Compound, Space group, System, Functional, Remark, Result, experiment
Ba2CaSnS4, P2/m, -, HSE06, -, calculated bandgap energy 2.22 eV, -
TaW3Si8, "Pmmm, orthorhombic", -, HSE12s, -, density of states N(E) averaged over approximately EF ± 0.4 eV 0.171 states/eV per atom, -
Rb2InAlS4, "P2/m, monoclinic", -, SCAN, doubtful: it includes the strain energy of another functional's geometry, formation enthalpy -1.19 eV atom⁻¹, -
LaAgCu4, "F-43m, cubic", -, PET-OMat-S (machine-learned potential), -, polycrystalline longitudinal sound velocity 3.735 km/s; aggregate shear-wave velocity VS 1.651 km/s; elastic-constant Debye temperature TD 219.1 K, -
Fe3CoS4, I-42m, -, HSE06+D3(BJ), -, bulk modulus K 71 GPa, -
Ca2MgCdO4, "Cmmm, orthorhombic", -, r²SCAN, -, static εr 18.9, -
MoPAs, "Cmc2_1, orthorhombic", -, r²SCAN+rVV10, -, mean atomic volume 15.7 Å^3/atom, -
Rb2PbZnF6, Fm-3m, -, r²SCAN, -, unit cell dimension a 8.864 Å; calculated density 5.318 g/cm³; mean NN distance 2.288 Å; d_min(Rb–first shell) 3.139 Å; first-shell Rb bond distance (max.) 3.139 Å, -
Sc4Au6LiCu, "I4mm, tetragonal", -, r²SCAN, -, density of states N(E) averaged over approximately EF ± 0.4 eV 0.339 states/eV per atom, -
VSnS2Se2, "P-3m1, trigonal", -, r²SCAN+rVV10, without LO-TO splitting, highest-frequency Γ mode without LO–TO splitting 372 cm⁻¹, -
Be2CdZnO4, P3m1, -, r²SCAN+D3(BJ)-ATM, -, mean atomic volume 10.0 Å^3/atom, -
HfTiTa6Si4, "Amm2, orthorhombic", -, r²SCAN, -, density of states N(E) averaged over approximately EF ± 0.4 eV 0.543 states/eV per atom; highest Γ-point phonon frequency of the simulation cell 434.1 cm⁻¹; mixing enthalpy with respect to Fmm2 HfTa3Si2 and Fmm2 TiTa3Si2 0.485 meV atom⁻¹, -
chalcopyrite ZnSiN2, -, at 5 GPa, G0W0+BSE, -, refractive index n at 589 nm with electron-hole interaction 2.275, "ZnSiN2 (Pna21): refractive index 2.179 (film, at 676.4 nm, in the basal plane, TE min guided mode, assumed to be n_x)"
PdAuSn4, "P4/mmm, tetragonal", -, MACE-MPA-0 (machine-learned potential), -, lowest Γ-point phonon frequency excluding acoustic modes (imaginary reported as negative) 49.55 cm⁻¹, -
chalcopyrite CdGeAs2, "I-42d, tetragonal", +2.4% shear deformation between [001] and [110], r²SCAN, -, mean NN distance 2.490 Å; d_min(Ge–first shell) 2.435 Å; first-shell Ge bond distance (max.) 2.457 Å, -
Ba2IrZnO6, "Fm-3m, cubic", at 12 GPa, HSE06, not the ground state, calculated bandgap energy 1.46 eV, -
L12 TiCo3, "Pm-3m, cubic", +2.4% biaxial (110) strain at constant perpendicular cell length, r²SCAN, doubtful, density of states N(E) averaged over approximately EF ± 0.2 eV 0.826 states/eV per atom; average band velocity magnitude at EF 2.703 10⁵ m/s; spin polarisation near the Fermi level -93.28 %; maximum local spin moment 1.368 Bohr magnetons; energy relative to the unstrained structure 18.36 meV atom⁻¹; direction-averaged in-plane stress σip (positive for tension) 9.952 GPa, -
Ru2Cu3, "I4/mmm, tetragonal", -, HSE06, -, density of states N(E) averaged over approximately EF ± 0.2 eV 0.587 states/eV per atom, -
Rb2CuAuC4, "Pmmm, orthorhombic", -, AM05, -, bulk modulus K 29 GPa, -
YInSc2Al2N6, "Cm, monoclinic", -, HSE06, -, calculated bandgap energy 2.19 eV, -
ScTaN2O, "Pmc2_1, orthorhombic", -, MACE-MPA-0 (machine-learned potential), -, G_VRH 55.43 GPa; isotropic Young's modulus in the Voigt–Reuss–Hill (VRH) scheme 147.9 GPa; VRH Poisson's ratio 0.335; polycrystalline longitudinal sound velocity 5.527 km/s; aggregate shear-wave velocity VS 2.755 km/s; elastic-constant Debye temperature TD 398.9 K, -
CsPbBr3, "R-3c, rhombohedral", +3% biaxial (0001) strain at constant perpendicular cell length, r²SCAN, without LO-TO splitting, highest-frequency Γ mode without LO–TO splitting 145 cm⁻¹, -
Sc2TeSe, P63/mmc, -, r²SCAN, -, unit cell dimension a 3.960 Å; length of lattice vector c 13.30 Å; calculated density 5.451 g/cm³; mean NN distance 2.765 Å; minimum nearest-neighbour distance for Sc 2.696 Å, -
N, C2/c, at 2 GPa, SevenNet-0+D3(BJ) (machine-learned potential), -, lowest Γ-point phonon frequency excluding acoustic modes (imaginary reported as negative) 102.0 cm⁻¹, -